Calculated properties

According to DFT-r2SCAN, BPd in P-3 has a magnetization M of 0.00 μB per atom. According to DFT-r2SCAN, CaCd2Cl6 in C2/m has a shear elastic modulus of 8 GPa and an elastic modulus of 20 GPa.